First-principles data

PBE0-D3(BJ)//ωB97X-D3(BJ) predicts that the polar dissociation of an isolated SiHBr3 molecule to SiBr3⁺ and H⁻ by electron impact (remark: not checked against measurements) has a thermochemical threshold energy at 0 K of 10.62 eV.